Computed values

When the reaction Ge-Ge + CH3OH → Ge-OCH3 + H-Ge of one molecule with one Ge-Ge bond in amorphous phase of GeSe (at one 2.6 Å bond picked as typical, with the attacked Ge bonded to 3 Se and 1 Ge, and the leaving Ge to 2 Se and 1 Ge at angles of 94° and 103° to the bond, with the molecule beside it, before it reacts) is calculated with r²SCAN+rVV10 (remark: a learned potential made the glass), the Bader effective charge of the Ge being attacked is 0.66 e, the Bader charge on the leaving Ge atom is 0.53 e, the partial charge (Bader) on the molecule's O is -1.19 e and the Bader charge q(H) of the transferred atom is 0.58 e.